Computed values

Ruddlesden–Popper (RP) compound Sr3Ti2O7, I4/mmm, cell relaxed at zero pressure; r2SCAN+rVV10 (remark: not checked against measurements); effective co-ordination number of titanium 6; largest titanium shift from the ideal position 0.04 Å; largest oxygen shift from the ideal position 0.05 Å
4H-SiC in P63mc, vacancy of C, 4H polytype, charge 0, on the C site with 4 Si at 1.89 Å; r²SCAN (remark: the vacancy's electrons may be shared out unevenly); average net Bader charge of 2 silicon atoms at a distance of 1.8 Å from the defect centre 1.96 e; average net Bader charge of 2 silicon atoms at a distance of 1.9 Å from the defect centre 1.97 e; Q_C (Bader, single atom at r = 2.9 Å from the defect centre) -2.63 e; average net Bader charge of 3 carbon atoms at a distance of 3.0 Å from the defect centre -2.64 e; average net Bader charge of 8 carbon atoms at a distance of 3.1 Å from the defect centre -2.74 e; average net Bader charge of 2 silicon atoms at a distance of 4.7 Å from the defect centre 2.68 e
gas-phase dissociation MeOCH2CH2OMe → CH3OCH2CH2O + CH3, parent molecule: 1,2-dimethoxyethane; CCSD(T)//ωB97X-D3(BJ) (remark: not checked against measurements); dissociation energy at 0 K 3.52 eV
thermal ALD of rhodium on Rh(211) with RhCp(C2H4)2 as the precursor, O2 as the first co-reactant and H2 as the second, doses: 10 Pa for 2 s then 100 Pa for 10 s then 100 Pa for 10 s, with 5 s purges; a mean-field microkinetic model on RPBE//rev-vdW-DF2 (worse than guessing on published processes) (remark: this model missed its lab check; every site acts as a step edge in the model; the precursor already loosens a ligand as it lands; the model has no sink for the precursor's carbon, so any that stays limits growth; saturation is unsure, as dense layers rebuild the surface; self-limited growth); net Rh GPC at 200 °C 0.39 atoms/nm²; net Rh GPC at 300 °C 0.50 atoms/nm²
clean (111) surface of platinum, reaction [C5H6O2]H* + MoCl5 → [C5H6O2]MoCl4* + HCl at a full inhibitor layer of acetylacetone (enol) (bound by Hacac → C5H7O2* + ½ H2; 2.4 per nm²), 1.67 nm² slab cell, gas phase at 10 Pa; transition-state theory on r2SCAN+rVV10 (remark: not checked against measurements; with estimated vibrations); log10(k_des/s⁻¹) of the gaseous product at 400 °C 12.8; lg of the reactive collision probability at the surface at 400 °C -3.0
bare GaN(10-10), etch step *NH + HF(g) → F (on 1 Ga) + *NH-H (HF splitting its H-F bond; once the site has reacted with 1 HF), 0.99 nm² cell; r2SCAN+rVV10 (remark: charges from the smooth valence density); total Bader charge Q of the gas-derived atoms in the TS structure -0.11 e; sum of the Bader charges of the atoms from the gas phase (products adsorbed) -0.24 e
InGaZnO4 (R3m) with Lu on 25% of the Zn sites (3.1×10²¹ cm⁻³), crystal with Ga and Zn in separate layers, periodic array of neutral dopants, at the undoped r2SCAN lattice, no spin-orbit coupling; HSE06 on r2SCAN geometries (remark: not checked against measurements); Fermi level relative to the conduction band minimum of the undoped host at the same electron concentration with a jellium background 2.116 eV
β-Si3N4, carbon-for-nitrogen substitution (C_N), on N bonded to 3 Si at 1.74 Å on average, magnetization 1 μB per cell at charge 0 and 0 μB per cell at charge -1, not the lowest-energy form at charge 0; DD-r2SCAN (remark: such values missed their lab check); free-to-bound emission linewidth at 0 K (electron capture in charge state 0) 0.65 eV; full width at half maximum of the emission band at 0 K for hole capture at charge -1 0.65 eV
aqueous oxidation of the Si-H bond of Si(AsH2)(SiH3)(OH)-H (a cluster model of silicon with arsenic) by HO2⁻, reactants plus 3 explicit H2O, etchant conc. 1 M, multistep oxidative route; ωB97M-V/SMD//B3LYP-D4 (remark: this method missed its lab check; probably too high, as this functional overestimates saddles with a long O-O bond); electronic energy of the second transition state relative to the separated reactants (H-O forms, Si-H breaks and O-O breaks) 5.3 kJ/mol
gaseous InCl(NEtMe), name: chloro(ethylmethylamido)indium; ωB97M-V//ωB97X-D3(BJ) (remark: the ion is at best metastable); energy change on relaxation and rearrangement of the cation after vertical ionization -1.53 eV
surface-hydroxylated m-HfO2(-111) (2.3 OH_t and 2.3 OH_br per nm²), O atom (in F4HMoO; bonded to H and Mo, and to Hf of the surface) of the adsorbed product of the step O-MoF5* + H2O → O-MoF4(OH)* + HF (earlier: MoF6 binds at O-H and loses F as HF), adsorbate coverage of 0.76 per nm²; r2SCAN ΔSCF on r2SCAN+rVV10 geometries (remark: its lab check passed, but had no case like this; the product may have lower forms); O 1s XPS binding energy referred to the vacuum level of the surface before adsorption and calibrated to a single measured peak 537.67 eV; O 1s binding energy shift relative to the substrate peak 2.47 eV; initial-state contribution to the O 1s core-level shift relative to the substrate peak 1.64 eV; O 1s XPS shift due to final-state effects, measured from the substrate's own peak 0.83 eV
wurtzite AlN with Gd on 8.33% of the cation sites, (0001) film at -1% biaxial strain, one quasi-random Al44Gd4N48 cell; GGA-PBEsol (remark: not checked against measurements); lattice constant a 3.144 Å; lattice parameter c 5.076 Å
gaseous Si(OMe)2(OtBu), name: (tert-butoxo)dimethoxosilicon; binary-encounter-Bethe (BEB) theory on Hartree-Fock orbitals with an ωB97M-V threshold (remark: not checked against measurements); maximum total ionisation cross section by electron impact 22.7 Å²; electron kinetic energy at the ionisation cross-section peak (E_peak) 82 eV
hydrolysis of the Si-Si bond in SiH2(OH)-SiH(SiH3)2 (a cluster model of silicon) in aqueous solution, +3 explicit H2O, pure H2O, direct, no adduct; B3LYP-D4/C-PCM (remark: this method missed its lab check); ΔG(lower → upper point) at T = 25 °C using the barrier-determining pair from ωB97M-V 98.7 kJ/mol
gas-phase dissociative ionization e⁻ + GeMe3Cl → GeMe2Cl⁺ + CH3 + 2 e⁻; ωB97M-V//ωB97X-D3(BJ) (remark: not checked against measurements); thermodynamic energy threshold E_thr at 0 K 10.30 eV
cerium-doped Hf0.5Zr0.5O2 in the polar Pca2_1 phase, Ce on 6.25% of cation sites, coherent with the (111) plane of the polar phase at 0% biaxial strain, in its own most stable orientation, one SQS supercell (Hf15Zr15Ce2O64); r²SCAN (remark: not checked against measurements); shortest edge length of the pseudo-cubic unit cell 5.084 Å; pseudocubic lattice parameter bpc, with apc ≤ bpc ≤ cpc 5.110 Å; max(apc, bpc, cpc) 5.281 Å